Within r2SCAN ΔSCF on HSE06 geometries, an O atom (bonded to 2 Si at 1.61 Å with an angle of 131°; 5.0 Å into the amorphous SiO2 from the interface) in a stack of SiO2 on fully relaxed (001) Si0.25Ge0.75 (remark: atoms' shifts narrowly missed their lab check; one small model of the interface; the alloy is an ordered stand-in) is found to have a ΔE_B(O 1s) referenced to the average line position inside the a-SiO2 layer of -0.05 eV. Within r2SCAN ΔSCF on r2SCAN+rVV10 geometries, a C atom (bonded to 2 H, C and Al; C-C 1.54 Å, C-Al 2.00 Å) of intact adsorbed AlEt3 on bare monoclinic HfO2(-111) (coverage 0.76 per nm²) (remark: its lab check passed, but had no case like this) is found to have a C 1s binding energy (referenced to the vacuum level of the adsorbate-free surface, calibrated to one measured line) of 288.59 eV. Within ωB97M-V//PBE0-D3(BJ), the gas-phase reaction CrF → Cr + F is found to have a reaction enthalpy for bond cleavage at 298 K of 482.7 kJ mol⁻¹, a Gibbs free energy change of the reaction at 298 K and 1 bar of 455 kJ mol⁻¹, a Gibbs free energy change of the reaction at 500 K and 1 bar of 435 kJ mol⁻¹ and a Gibbs free energy change of the reaction at 700 K and 1 bar of 415 kJ mol⁻¹. gaseous TeHMe (name: hydrido(methyl)tellurium) was studied in ωB97M-V//ωB97X-D3(BJ) (remark: the ion is at best metastable), where its Te 5p component of the MO hosting the attached electron after dissociation of the anion equals 99 % and its RMS orbital radius r_rms of the additional electron in the fragmented negative ion equals 1.7 angstrom. Within DFT (PBEsol), phosphorus atom replacing iridium at the Σ3 [1-10](111) symmetric tilt grain boundary in IrAl of CsCl type (one solute atom per 0.62 nm²) (remark: not checked against measurements) is found to have an E_seg,min (from a substitutional site in bulk IrAl, negative if bound) of -1.75 eV. Within HSE06 hybrid DFT, an Al–Al defect pair (Al_Si–Al_Si) in α-quartz SiO2 [P3_221, trigonal] (charge -1, spin 1/2, about C1 symmetry, nucleus: Al with 4 O at 1.70 to 1.81 Å, part of the defect, 1.81 Å from the atom with the most spin) (remark: the isotropic part lacks core polarization) is found to have a ²⁷Al Fermi contact coupling A_iso of -26.4 MHz and a ²⁷Al anisotropic hyperfine constant b (A∥ = a + 2b) of 1.28 MHz. P on N's site next to interstitial N in wurtzite GaN [P63mc] (charge -1, atom: N with 1 P at 1.69 Å and 3 Ga at 1.83 to 2.08 Å, part of the defect) was studied in HSE06 ΔSCF on r2SCAN geometries (remark: such values missed their lab check), where its N 1s core-level shift relative to the perfect crystal equals -1.70 eV. Within r2SCAN+rVV10, Ta(NtBu)(NEt2)3 adsorbed on hydroxylated bixbyite Y2O3(111), with 3.1 bridging OH per nm² (coverage 0.52 per nm², intact) is found to have a slab deformation energy of 0.04 eV, a ΔE_def of the adsorbate of 0.09 eV, an interaction term of the adsorption energy, with adsorbate and surface in their deformed geometries of -1.61 eV and an E_ads,nl (nonlocal dispersion part of the adsorption energy) of -0.92 eV. Within harmonic transition-state theory on RPBE//rev-vdW-DF2, the reaction RuO(cymene)* → RuO* + cymene* on Ru(10-15) (cymene: p-cymene) (remark: the path may not begin at the reactant's pose) is found to have a log10 of the backward rate constant in site⁻¹ s⁻¹ at 300 °C and unit coverages of 7.9. Within rev-vdW-DF2, ring-C6 adsorbed on Si-terminated CoSi2(111) (ring-C6: a ring of bare carbon atoms) (remark: this method missed its lab check) is found to have a ΔE_form (ref. CH4(g) and H2(g)) of 13.22 eV. Pca2₁ Hf0.5Zr0.5O2 with 12.5% Y on cation sites, compensated by vacancies on 3.12% of O sites ((111) film at +2% biaxial strain, one quasi-random Hf14Zr14Y4O62 cell) was studied in r2SCAN+rVV10 (remark: the polar phase is strongly distorted), where its crystal volume per cation-sublattice site equals 34.79 Å³, its average anion off-centering along the polar direction, relative to the fluorite sites equals 0.209 angstrom and its mean biaxial stress (tension positive) equals 5.3 GPa. Within DFT (PBEsol), Bi5Cu4S10 [C2/m, monoclinic] (r2SCAN structure, axes b < c < a) is found to have a mean Fermi velocity v_F of 2.39 ×10⁵ m/s. Within r2SCAN meta-GGA, an O atom (bonded to 2 In and 2 Zn; 3.39 Å from the defect) at interstitial H (charge +1; as a hydroxyl; nearest metals In at 2.5 Å, Zn at 2.5 Å, Zn at 2.7 Å, Zn at 2.7 Å and In at 2.7 Å) in a-InGaZnO4 obtained at a quenching rate of 270 K ps⁻¹ (remark: such values missed their lab check; a learned potential made the glass) is found to have a ¹⁷O NMR quadrupolar coupling parameter C_Q of -2.28 MHz and a η_Q of 0.75. an adlayer of N(CH3)2 on Si/Ti-terminated Ti5Si3(0001) (1.44 nm² cell) was studied in rev-vdW-DF2 (remark: not checked against measurements; the surface itself rearranges; a forced packing, past saturation), where its ΔE_f per adsorbate at θ = 6.9 nm⁻² (ref. CH4(g), NH3(g), H2(g)) equals 1.95 eV. Within HSE06 on r2SCAN geometries, an O atom (bonded to 3 In and 1 Zn at 1.95 to 2.30 Å) in a-In–Ga–Zn–O with cation ratio In:Ga:Zn = 5:1:6 (defect-free, quenched sample 1) (remark: such values missed their lab check; a learned potential made the glass) is found to have a ¹⁷O NMR quadrupolar coupling parameter C_Q of 3.03 MHz. Within DFT (PBEsol), CaIr2Ge2 [I4/mmm, tetragonal] (r2SCAN structure) is found to have a ballistic-limit conductance per cross-sectional area, current crossing the (001) plane of 0.485 ×10¹⁵ S/m², a ballistic-limit conductance per cross-sectional area, current crossing the (100) plane of 0.360 ×10¹⁵ S/m², a ballistic-limit conductance per cross-sectional area, current crossing the (110) plane of 0.346 ×10¹⁵ S/m², a ballistic-limit conductance per cross-sectional area, current crossing the (101) plane of 0.378 ×10¹⁵ S/m² and a ballistic-limit conductance per cross-sectional area, current crossing the (111) plane of 0.357 ×10¹⁵ S/m². Acetic acid adsorbed on Si(100)-(2×1) with two H per dimer, one on each dimer atom (1.18 nm² cell) was studied in r2SCAN+rVV10 (remark: not checked against measurements), where its molecular adsorption energy, E(surface + molecule) − E(surface) − E(molecule) equals -0.36 eV. Within r2SCAN meta-GGA, Au at the Al position in w-AlN (charge +1, 3 unpaired electrons) is found to have an Au-N bond length (4 nearest N atoms) of 2.12 angstrom and a force constant k of the Au–N stretch (4 nearest N atoms) of 5.3 eV/Å². Within DFT (PBEsol), charge-compensated Al/Sc co-doped polar orthorhombic ZrO2 (Pca2_1) with Al on 3.12% and Sc on 3.12% of cation sites and vacancies on 1.56% of O sites (stress-free, one quasi-random Zr30AlScO63 cell, single domain, axis 1 the long one and 3 along the polarization as counted from fluorite) (remark: not checked against measurements) is found to have a 33 component of the piezoelectric strain tensor d of -2.8 pm/V, a 31 component of the piezoelectric strain tensor d of -3.5 pm/V, a 32 component of the piezoelectric strain tensor d of -2.5 pm/V, a 15 component of the piezoelectric strain tensor d of -6.3 pm/V, a 24 component of the piezoelectric strain tensor d of 13.0 pm/V and a film piezoelectric modulus d33,f under substrate clamping, along c of -4.54 pm/V. Within r2SCAN+rVV10, octafluorocyclobutane adsorbed on bare Ir(111) (coverage 0.98 per nm², intact) is found to have a net charge of the adsorbed species by Bader partitioning of -0.07 e and a work function shift upon adsorption of -0.20 eV. Within rev-vdW-DF2//r2SCAN+rVV10, the reaction Al(HCOO)2* + F* + HCOOH(g) → Al(HCOO)3* + HF(g) at a top Al atom (originally bonded to 2 O and 2 F) on amorphous Al2O3 surface with an F coverage of 7.2 nm⁻² (1.11 nm² cell) (remark: not checked against measurements; a state may be metastable; one patch of a glass that a learned potential made; the surface is metastable, as it has a lower form) is found to have a reaction energy for uptake of the ligand of -0.17 eV. solid W(C8H10)(CO)3 (C8H10 has SMILES Cc1cccc(C)c1) (molecular crystal, space group P21/m, 2 formula units per primitive cell, hypothetical packing copied from the Cr analogue) was studied in rev-vdW-DF2 (remark: this method missed its lab check on differences between like compounds; probably too high, as the crystal has no thermal expansion or disorder), where its ΔS_sub(298 K, 1 bar) equals 208 J/(mol K). Within transition-state theory on rev-vdW-DF2//r2SCAN+rVV10 (no better than guessing on published processes), the initial uptake of tetrakis(dimethylamido)titanium after the inhibitor bis(dimethylamino)dimethylsilane (100 Pa; a full layer wherever it stays) on Ru(0001) (clean) vs. a-SiO2 (4.1 OH nm⁻²) (precursor at 10 Pa) (remark: this method missed its lab check on sticking probabilities; first steps on ideal surfaces, not a film's selectivity; one patch of a glass that a learned potential made; the slab has a lower form; this approach missed its lab check on selectivity; uptake on Ru(0001) may be too high; uptake on SiO2 may be too high) is found to have a log10 of the uptake selectivity for Ru(0001) over SiO2 (ratio of rates) at 150 °C of -10.8 and a log10 of the uptake selectivity for Ru(0001) over SiO2 (ratio of rates) at 250 °C of -9.3. A Ga atom (bonded to 4 O; 3.09 Å from the defect) at an O vacancy (charge +2; the missing O was bonded to 2 In and 1 Ga; nearest metals In at 2.2 Å, In at 2.5 Å, Ga at 3.0 Å, Ga at 3.1 Å and In at 3.3 Å) in a-In–Ga–Zn–O with cation ratio In:Ga:Zn = 3:1:2 was studied in r2SCAN meta-GGA (remark: not checked against measurements; a learned potential made the glass; includes a lasting rearrangement of the glass; without the cell's charged background, about 0.2 eV higher per unit of positive charge; with the core hole its sign may differ), where its initial-state Ga 1s core-level binding energy shift relative to the Ga average in the defect-free film equals -0.04 eV and its initial-state ΔBE(Ga 1s) vs. the same atom without the defect equals 0.18 eV. Mg at the Si position in zinc-blende Ge0.5Si0.5 (ordered model, charge -2, no free-carrier scattering) was studied in PBEsol (partly with r2SCAN force constants) + T-matrix and Boltzmann transport (remark: the same calculation in r2SCAN missed its lab check on dopants that give free carriers; the change in the bonds probably reaches beyond the atoms calculated; the real, disordered material conducts heat much less well), where its n_defect for a 10% reduction in κ_L at room temperature equals 1.9e+18 cm^-3 and its n_defect for a 50% reduction in κ_L at room temperature equals 4.6e+19 cm^-3. tin-doped Hf0.5Zr0.5O2 in the polar Pca2_1 phase, Sn on 6.25% of cation sites ((111) film at 0% biaxial strain, one quasi-random Hf15Zr15Sn2O64 cell) was studied in DFT (PBEsol) (remark: not checked against measurements), where its direction-averaged clamped-strain static permittivity equals 24.1, its film k value (static, out-of-plane, fixed strain) equals 23.7, its average high-frequency dielectric constant ε_∞ equals 5.32, its κ along the long axis a (static, fixed strain) equals 20.9, its low-frequency dielectric constant along [010], clamped cell equals 26.2 and its static dielectric tensor component ε_33 at fixed strain, with 3 along the polar axis c equals 25.2. Within LAK on r2SCAN geometries, an O atom (bonded to 2 In, 1 Ga and 1 Zn; to 1 In, 1 Ga and 1 Zn without the defect; 2.41 Å from the defect) at interstitial H (charge -1; as a hydroxyl; nearest metals Zn at 2.2 Å, In at 2.5 Å, In at 2.6 Å, Ga at 2.7 Å and Zn at 2.7 Å) in amorphous In-Ga-Zn oxide (In:Ga:Zn = 2:2:1) (remark: such values missed their lab check; a learned potential made the glass; metals trap two of the electrons, and in HSE06 such forms are almost never as stable as charge +1; includes a lasting rearrangement of the glass) is found to have a ¹⁷O NMR quadrupolar coupling parameter C_Q of 2.66 MHz. the reaction N2* → 2 N* on Rh(111) was studied in rev-vdW-DF2, where its stretched N–N distance of the dissociating bond in the transition state equals 1.67 angstrom, its rigid-slab imaginary frequency at the first-order saddle point, given as a positive number equals 620 cm-1, its q_Bader(ads) at the TS equals -1.01 e and its ΔZPE‡ (forward) equals -0.09 eV. Within r2SCAN+rVV10, CaTiO3 perovskite ((001) film at -1% biaxial strain, space group Pm, pseudocubic axes a ≤ b) (remark: not checked against measurements) is found to have an a of 3.771 angstrom, a unit cell parameter b of 3.771 angstrom, a unit-cell dimension c of 3.843 angstrom, a V_f.u. of 54.63 Å³, an average M–X–M angle between connected octahedra of 153.9 ° and a maximum angular distortion of the unit cell from 90° of 0.9 °. Within CCSD(T)//ωB97X-D3(BJ), the gas-phase dissociative electron attachment e⁻ + MoCpH → MoCp⁻ + H (remark: not checked against measurements; some of this molecule's thresholds have a large triples correction; a ground state's spin is unsure) is found to have a thermochemical threshold at 0 K of 2.08 eV. Within r2SCAN on HSE06 geometries, a H–vacancy defect pair (H_i–V_Ge) in rutile GeO2 (charge -2, spin 1/2, about Cs symmetry, nucleus: O with 2 Ge at 1.78 Å, 2.79 Å from the atom with the most spin, mean of 2 alike) is found to have a spin-up minus spin-down electron count in the atom's Voronoi cell of 0.035 electrons. interstitial H in a stack of amorphous HfO2 and amorphous SiO2 between TiN(001) electrodes with 1.7 more O per nm² (10.4 Å from the electrode's outer plane at interface 2 (with the amorphous SiO2) and 0.5 Å from the boundary between the oxides, in the amorphous SiO2, 8.6×10¹³ per cm²) was studied in r2SCAN meta-GGA (remark: one site in one model), where its defect-to-electrode electron transfer (Bader charge analysis) equals -0.51, its net Bader charge of the H atom equals -0.72 e and its d_min of the H atom (bond to Si) equals 1.47 angstrom.